Formula, Space group, Theory, Remark, Alloy formation enthalpy from the I4/mcm parent compounds Ti2Si and Nb2Si [meV/atom]
orthorhombic TiNb3Si2, Fmm2, LDA, doubtful: it includes the strain energy of another functional's geometry, -14.81